Computed values

crystal & symmetry & system & observed & method & remark & result \\
\hline
r-BN & - & - & - & LDA & - & electron band mass 0.49 m_e \\
ordered ScCdIn₀.₅Ga₀.₅C₂ & I4̄2m, #121 & - & - & PBE & doubtful & mean clamped-ion dielectric constant 13.48; directionally averaged long-wavelength refractive index 3.671 \\
ZrNi₄As₂ & P4₂/mnm, #136 & - & - & SevenNet-0 (machine-learned potential) & - & E_form -0.55 eV/atom \\
hexagonal Na₃Sb & P6₃/mmc, #194 & Ca on the Na site (11-fold site), 1 out of 18 & undoped Na3Sb (α, P63/mmc): band gap = 1.1 eV & PBE+D3 & - & calculated maximum bandgap in the neighbourhood of the Fermi energy 0.366 eV; calculated HOMO-LUMO gap 0.000 eV \\
MgCu & P4mm, #99 & - & - & r2SCAN & doubtful & density of states N(E) averaged over approximately EF ± 0.2 eV 0.313 states/eV per atom \\
4H-Ag & P63/mmc & (0001) surface, 7.0 Å film & Ag (phase not stated): work function = 4.26 eV (relatively uncertain value, photoemission) & RPBE & - & workfunction 4.39 eV \\
rutile IrO₂ & - & (100) face, d_slab = 4.5 Å & - & MACE-MPA-0 (machine-learned potential) & - & surface energy 1.62 J m-2 \\
SnSi5Ge6 & P31m & P substituting for Ge (site 3 of 3), 1 in 18 & - & PBE & - & calculated HOMO-LUMO gap 0.000 eV \\